Q: What does r²SCAN+rVV10 give for ThNI (thorium nitride iodide) in P4/nmm?
A: The layer electron affinity is 3.08 eV, the layer thickness between outermost nuclei is 6.27 Å, the layer strain when freed is -0.2 %, the layer spacing in the crystal is 9.27 Å and the shortest contact between layers is 4.21 Å.

Task: estimate the r²SCAN with HSE06 band edges result for a Pm-for-Sr substitution in Sr2InTaO6 in C2/m (optimal growth conditions for forming the defect).
Answer: formation energy with Fermi level in mid gap -0.25 eV

Q: What does r2SCAN give for the KCu4As2(0001) surface in R-3m (terminated by a half layer of K over As)?
A: The work function is 1.3 eV.

Q: What does r²SCAN with HSE06 band edges give for an O interstitial in ilmenite magnesium metastannate?
A: The zero phonon line (hole capture at charge -2) is 3.24 eV, the relaxation energy (hole capture at charge -2) is 1.37 eV, the mean phonon energy (hole capture at charge -2) is 40 meV, the lower bound on the Huang Rhys factor (hole capture at charge -2) is 34.2, the classical barrier to nonradiative capture (hole capture at charge -2) is 0.64 eV and the emission peak if radiative (hole capture at charge -2) is 1.87 eV.